## VSi2 on Si(111), with segregated Bi
r2SCAN with HSE06 band edges results
remark: this method failed its lab check
Schottky barrier Φ_n: 0.43 eV
Schottky barrier Φ_p: 0.69 eV

## fcc Al(100) deposited on orthorhombic SrBi₂Ta₂O₉(100)
r2SCAN+rVV10 results
shortest distance across the interface: 1.80 Å
interface dipole (ID): -0.69 eV

## cubic SrTiO₃(110) (distorted by relaxation) deposited on single-layer WS₂
r2SCAN+rVV10 results
remark: this method missed its lab check
high-frequency relative permittivity ε_∞ of the film's bulk crystal along the interface normal: 5.65

## Si→S substitution at the MoSi₂(001)/Si(110) junction interface, 0.8×10¹⁴ cm⁻²
r²SCAN results
remark: the contact is strongly strained; the reference site may not be converged; an idealized interface; this method failed its lab check
energy change on moving the impurity from bulk silicon to the interface: -1.92 eV
E_seg (relative to bulk MoSi₂): -1.64 eV

## cubic MnO(100) deposited on tetragonal Cu₂HgSiTe₄(001)
r2SCAN+rVV10 with HSE06 band edges results
valence band discontinuity ΔE_v (positive if higher in MnO): -0.91 eV
conduction band discontinuity ΔE_c (positive if higher in MnO): 1.40 eV

## monoclinic XeF₃(010) deposited on cubic CdSe(100)
r2SCAN+rVV10 with HSE06 band edges results
valence band discontinuity ΔE_v (positive if higher in XeF₃): -2.76 eV
conduction band discontinuity ΔE_c (positive if higher in XeF₃): 0.08 eV

## Nb₅Si₃/GaSb(110)
r2SCAN with HSE06 band edges results
remark: this method failed its lab check
Schottky barrier Φ_n: 0.34 eV
Schottky barrier Φ_p: 0.20 eV

## orthorhombic PtGe(001) deposited on tetragonal Sr₂ZnN₂(001)
r2SCAN+rVV10 results
remark: this method failed a lab check: work of separation
work of separation W_sep: 1.64 J m⁻²

## crystalline Pt₃Nb/a-Al₂O₃ stack
r2SCAN with HSE06 band edges results
remark: a learned potential made the glass; doubtful
Schottky barrier Φ_p: 3.607 eV

## substitutional Ga at the SiO₂/Si(001) interface, Si site, rough interface model, 1.69×10¹⁴ cm⁻²
HSE results
remark: energies inside the insulator are largely the cost of charging the slab; an idealized interface; this method failed its lab check
energy difference ΔE for Si-site substitution in bulk-like Si, measured from the main interface site: 0.23 eV
E(Si site, 3rd atomic layer of Si) − E(main interface site): 0.00 eV
energy for Si-site substitution in the second atomic layer of Si with respect to the main interfacial site: 0.10 eV

## C in place of Si at the interface of Ti5Si3(0001) on Si(111), 1.95×10¹⁴ per cm²
HSE results
remark: another sort of site lies lower; the contact is strongly strained; a lone dopant may differ; an idealized interface; the same calculation in r2SCAN failed its lab check
energy difference ΔE for Si-site substitution in bulk-like Si, measured from the main interface site: 2.69 eV
E(Si site, 3rd atomic layer of Si) − E(main interface site): 2.45 eV
relative energy (Si site in the 2nd atomic layer of Ti₅Si₃ vs. main interface site): 0.00 eV
energy difference, interfacial interstitial minus principal interface site: -0.96 eV
energy at the Si site in bulk Ti₅Si₃ relative to the main interface site: 3.63 eV

## crystalline Mo₃HfC₄/a-HfO₂ stack, interfacial oxygen 4.5 nm⁻²
r2SCAN with HSE06 band edges results
remark: a learned potential made the glass; doubtful
Schottky barrier Φ_p: 3.689 eV